First-principles data

[transition-state theory on r2SCAN+rVV10] bare Ru(0001) slab, reaction HfCl4 → HfCl3* + Cl* at a full inhibitor layer of butanoic acid (bound by nPrCOOH → C4H7O2* + ½ H2; 6.3 per nm²), less one molecule per cell,, in-plane cell area 1.57 nm², pressure of the gas 10 Pa (remark: not checked against measurements; from a constrained structure, not a true saddle; includes a rearrangement of the surface; the inhibitors move aside, over an unknown barrier; the top may be a constrained point on the way into the layer; with estimated vibrations): log10 of the net rate per site in s⁻¹ at 150 °C, ignoring competing reactions = -5.9, log10 of the net rate per site in s⁻¹ at 250 °C, ignoring competing reactions = -4.9, log10 of the net rate per site in s⁻¹ at 350 °C, ignoring competing reactions = -4.2
[transition-state theory on ωB97M-V//r2SCAN+rVV10] amorphous SiO2 with 4.1 OH per nm², reaction O-H* + HfCp2Cl2 → O-Hf(C5H5)2Cl* + HCl (HfCp2Cl2 = dichlorobis(cyclopentadienyl)hafnium) at a full inhibitor layer of acetic acid (bound by AcOH + OH* → C2H3O2* + H2O; 3.4 per nm²), 1.45 nm² cell, gas at 10 Pa (remark: not checked against measurements; a spectator ligand has slipped on or left its metal; an unconfirmed saddle; one patch of a glass that a learned potential made; the slab has a lower form; with estimated vibrations): log10 of the net rate per site in s⁻¹ at 150 °C, ignoring competing reactions = -23.9, log10 of the net rate per site in s⁻¹ at 250 °C, ignoring competing reactions = -20.0, log10 of the net rate per site in s⁻¹ at 350 °C, ignoring competing reactions = -17.3
[transition-state theory on HSE06-D3(BJ)//r2SCAN+rVV10] amorphous HfO2 with 6.7 OH/nm², reaction O-H* + Ru(EtCp)2 → O-Ru(EtCp)* + EtCpH (Ru(EtCp)2 = bis(ethylcyclopentadienyl)ruthenium) at a full inhibitor layer of butanethiol (bound by BuSH + OH* → C4H9S* + H2O; 3.3 per nm²), in-plane cell area 1.19 nm², pressure of the gas 10 Pa (remark: not checked against measurements; from a constrained structure, not a true saddle; one patch of a glass that a learned potential made; the separated products may be too high; with estimated vibrations): log10 of the net rate per site in s⁻¹ at 150 °C, ignoring competing reactions = -15.1, log10 of the net rate per site in s⁻¹ at 250 °C, ignoring competing reactions = -12.5, log10 of the net rate per site in s⁻¹ at 350 °C, ignoring competing reactions = -10.8
[transition-state theory on rev-vdW-DF2//r2SCAN+rVV10] amorphous Al2O3 with 7.2 OH per nm², reaction MoOCl4 → MoOCl3* + Cl*, 1.11 nm² cell, gas at 10 Pa (remark: this method missed its lab check on sticking probabilities; includes a surface proton's move; one patch of a glass that a learned potential made; the product can fall back, so it assumes a further step that takes 1 s; the saddle may be that of another motion; the slab has a lower form; with estimated vibrations): log10 of the net rate per site in s⁻¹ at 150 °C, ignoring competing reactions = -1.9, log10 of the net rate per site in s⁻¹ at 250 °C, ignoring competing reactions = -3.7, log10 of the net rate per site in s⁻¹ at 350 °C, ignoring competing reactions = -5.3, log10 of the net rate per site in s⁻¹ at 450 °C, ignoring competing reactions = -6.5
[transition-state theory on rev-vdW-DF2//r2SCAN+rVV10] bare cubic TaN(100), distorted, reaction BuPO3H2 → O2P(OH)Bu* + H* (by O-H scission, on the surface's metal atoms; BuPO3H2 = butylphosphonic acid), in-plane cell area 1.54 nm², pressure of the gas 10 Pa (remark: this method missed its lab check on sticking probabilities; a structure isn't fully relaxed; its electronic state is in doubt; the adsorbed molecule has all but reacted; the ideal slab's distortion is peculiar to this cell; with estimated vibrations): log10 of the net rate per site in s⁻¹ at 150 °C, ignoring competing reactions = 4.1, log10 of the net rate per site in s⁻¹ at 250 °C, ignoring competing reactions = 4.3, log10 of the net rate per site in s⁻¹ at 350 °C, ignoring competing reactions = 4.3, log10 of the net rate per site in s⁻¹ at 450 °C, ignoring competing reactions = 4.2
[transition-state theory on optB88-vdW//r2SCAN+rVV10] bare W(110) slab, reaction AlMe2(OiPr) → AlMe(OiPr)* + Me* (AlMe2(OiPr) = isopropoxodimethylaluminium) at a full inhibitor layer of acetic acid (bound by AcOH → C2H3O2* + ½ H2; 7.4 per nm²), less one molecule per cell,, in-plane cell area 1.48 nm², pressure of the gas 10 Pa (remark: not checked against measurements; from a constrained structure, not a true saddle; the inhibitors move aside, over an unknown barrier; with estimated vibrations): log10 of the net rate per site in s⁻¹ at 150 °C, ignoring competing reactions = -19.3, log10 of the net rate per site in s⁻¹ at 250 °C, ignoring competing reactions = -16.1, log10 of the net rate per site in s⁻¹ at 350 °C, ignoring competing reactions = -14.0
[transition-state theory on rev-vdW-DF2//r2SCAN+rVV10] non-crystalline Si3N4 with 4.3 surface NH2 and 4.3 surface NH per square nanometer, reaction N-H* + HfCp(NMe2)3 → N-Hf(C5H5)(NMe2)2* + HNMe2 (HfCp(NMe2)3 = (cyclopentadienyl)tris(dimethylamido)hafnium) at a full inhibitor layer of methanesulfonic acid (bound by MeSO3H + NH2* → CH3SO3* + NH3; 3.4 per nm²), in-plane cell area 1.16 nm², pressure of the gas 10 Pa (remark: not checked against measurements; a spectator ligand has slipped on or left its metal; from a constrained structure, not a true saddle; its edge-sharing tetrahedra may be unusually reactive; one patch of a glass that a learned potential made; the slab has a lower form; with estimated vibrations): log10 of the net rate per site in s⁻¹ at 150 °C, ignoring competing reactions = -29.9, log10 of the net rate per site in s⁻¹ at 250 °C, ignoring competing reactions = -25.0, log10 of the net rate per site in s⁻¹ at 350 °C, ignoring competing reactions = -21.6
[transition-state theory on optB88-vdW//r2SCAN+rVV10] bare Cu(111) slab, reaction Si2Cl6 → Si2Cl5* + Cl* at a full inhibitor layer of butanethiol (bound by BuSH → C4H9S* + ½ H2; 6.1 per nm²), less one molecule per cell,, in-plane cell area 1.48 nm², pressure of the gas 10 Pa (remark: not checked against measurements; the inhibitors move aside, over an unknown barrier; the product can fall back, so it assumes a further step that takes 1 s; with estimated vibrations): log10 of the net rate per site in s⁻¹ at 250 °C, ignoring competing reactions = -24.6, log10 of the net rate per site in s⁻¹ at 400 °C, ignoring competing reactions = -21.9, log10 of the net rate per site in s⁻¹ at 550 °C, ignoring competing reactions = -20.1
[transition-state theory on r2SCAN+rVV10] bare Ta(110), reaction MoOCl4 → MoCl4* + O*, 1.23 nm² cell, gas at 10 Pa (remark: this method missed its lab check on sticking probabilities; a higher saddle may lie on the way; a lower, reacted state exists; with estimated vibrations): log10 of the net rate per site in s⁻¹ at 150 °C, ignoring competing reactions = 4.2, log10 of the net rate per site in s⁻¹ at 250 °C, ignoring competing reactions = 4.2, log10 of the net rate per site in s⁻¹ at 350 °C, ignoring competing reactions = 4.1, log10 of the net rate per site in s⁻¹ at 450 °C, ignoring competing reactions = 4.1
[transition-state theory on r2SCAN+rVV10] clean TiN (100) facet, reaction Ru(EtCp)(dmpd) → Ru(dmpd)* + EtCp* (Ru(EtCp)(dmpd) = (2,4-dimethylpentadienyl)(ethylcyclopentadienyl)ruthenium) at a full inhibitor layer of pyridine (bound by pyridine → C5H4N* + ½ H2; 4.5 per nm²), in-plane cell area 1.78 nm², pressure of the gas 10 Pa (remark: not checked against measurements; from a constrained structure, not a true saddle; the final products' energy is unknown; with estimated vibrations): log10 of the net rate per site in s⁻¹ at 150 °C, ignoring competing reactions = -86.8, log10 of the net rate per site in s⁻¹ at 250 °C, ignoring competing reactions = -70.5, log10 of the net rate per site in s⁻¹ at 350 °C, ignoring competing reactions = -59.3
[transition-state theory on ωB97M-V//r2SCAN+rVV10] hydroxylated m-ZrO2(-111) with 4.5 bridging OH/nm², reaction HfCp2Me2 → Hf(C5H5)2Me* + Me* (HfCp2Me2 = bis(cyclopentadienyl)dimethylhafnium), in-plane cell area 1.33 nm², pressure of the gas 10 Pa (remark: r2SCAN+rVV10 missed its lab check on sticking probabilities; a lower path may exist; includes a rearrangement of the surface; the product can fall back, so it assumes a further step that takes 1 s; with estimated vibrations): log10 of the net rate per site in s⁻¹ at 150 °C, ignoring competing reactions = 1.1, log10 of the net rate per site in s⁻¹ at 250 °C, ignoring competing reactions = -2.0, log10 of the net rate per site in s⁻¹ at 350 °C, ignoring competing reactions = -4.2, log10 of the net rate per site in s⁻¹ at 450 °C, ignoring competing reactions = -5.7
[transition-state theory on optB88-vdW//r2SCAN+rVV10] amorphous TiO2 with 4.1 OH/nm², reaction MoOCl4 → MoOCl3* + Cl*, in-plane cell area 1.46 nm², pressure of the gas 10 Pa (remark: r2SCAN+rVV10 missed its lab check on sticking probabilities; a lower path may exist; one patch of a glass that a learned potential made; the product can fall back, so it assumes a further step that takes 1 s): log10 of the net rate per site in s⁻¹ at 150 °C, ignoring competing reactions = 3.0, log10 of the net rate per site in s⁻¹ at 250 °C, ignoring competing reactions = -0.3, log10 of the net rate per site in s⁻¹ at 350 °C, ignoring competing reactions = -2.6, log10 of the net rate per site in s⁻¹ at 450 °C, ignoring competing reactions = -4.2